crystal & space group & system & method & result \\
\hline
NbMoS3Se & P1, no. 1 & - & r²SCAN+rVV10 & electronic density of states near the Fermi level (within about 0.4 eV) 0.460 states/eV per atom \\
CuAl2Se4 & P-42m, no. 111 & neutral vacant Se site, 28-atom simulation cell & MS-PBEl & electronic density of states near the Fermi level (within about 0.4 eV) 0.461 states/eV per atom \\
Pd2AgSn2(10-10) surface & P-3m1, no. 164 & 3.9 Å thick film & DFT (PBEsol) & electronic density of states near the Fermi level (within about 0.2 eV) 0.545 states/eV per atom \\
CsVP2S7 & C2, no. 5 & neutral vacant S site (site 2 of 4), 33-atom simulation cell & r2SCAN meta-GGA & net spin magnetization integrated over the cell 6 μ_B; highest spin moment of any atom 1.807 μ_B \\
SrGaSi & I41md & Y substituting for Sr, 1 in 10 & DFT (PBEsol) & electronic density of states near the Fermi level (within about 0.4 eV) 0.381 states/eV per atom \\
Nb5Cr & Cmmm & - & r2SCAN meta-GGA & electronic density of states near the Fermi level (within about 0.4 eV) 1.213 states/eV per atom \\
CdO(0001) surface & P6_3/mmc, no. 194 & 11.8 Å thick film & r2SCAN meta-GGA & electron affinity (EA) 4.73 eV \\
TiRuO4 & P2_1/c, no. 14 & - & TM & calculated bandgap energy 0.00 eV \\